RuPtCoNi5 (P4/mmm) | HSE06 | cell volume per atom 12.2 Å³/atom
Hg3SSe2 (P3m1), [11-20] axis strained uniaxially by -1.6% | Stillinger-Weber (force field) | cell volume per atom 26.9 Å³/atom
SrLa2O2F4 (I4/mmm) | PBEsol | cell volume per atom 14.5 Å³/atom
BaSrTe2 (P4/mmm), at 1 GPa | PET-OMAD-S (machine-learned potential) | cell volume per atom 38.0 Å³/atom